Compound & System & Theory & Remark & Defect binding energy (positive if binding is favorable) relative to H_i placed 7.1 Å inside the Si, with the Fermi energy at the VBM of Si [eV] & Energy required to move the bound H to an interstitial site 7.1 Å into the Si when the Fermi level lies at mid-gap of Si [eV] & E$_{b}$ (relative to H_i at 7.1 Å depth in Si, E$_{F}$ = E$_{C}$ of Si, positive if bound) [eV] \\
\hline
substitutional Au on the Si site with added H near the SiO$_{2}$/Si(001) interface & 3.6 Å on the silicon side of interface no. 1 & DFT (r2SCAN) & one site in one model; not checked against measurements & 1.20 & 1.50 & 1.26 \\